{"formula": "InTeBr", "sg": "P2_1/c", "xc": "r2SCAN and r2SCAN+rVV10", "total (electronic + ionic) dielectric constant": 10.3}
{"formula": "tetragonal CsAuCl3 perovskite", "sg": "I4/mmm", "xc": "HSE06+SOC", "ni(600 K) [cm⁻³]": 1.2e+16, "ni(900 K) [cm⁻³]": 4.6e+17}
{"formula": "ordered Sr0.25Ca0.75Te", "sg": "Cmmm", "case": "at 600 K", "xc": "r2SCAN+rVV10", "intragranular κ_lat along the a axis (grain size 100 nm) [W m⁻¹ K⁻¹]": 2.4, "b-axis κph within one 100 nm crystallite [W m⁻¹ K⁻¹]": 2.2, "κL along c in a single 100 nm grain [W m⁻¹ K⁻¹]": 2.4}
{"formula": "Sr6YAl(BO3)6", "sg": "R-3", "xc": "r²SCAN", "average static dielectric constant": 10.3, "average polar phonon energy [meV]": 57, "⟨ħω_ph⟩ [meV]": 60}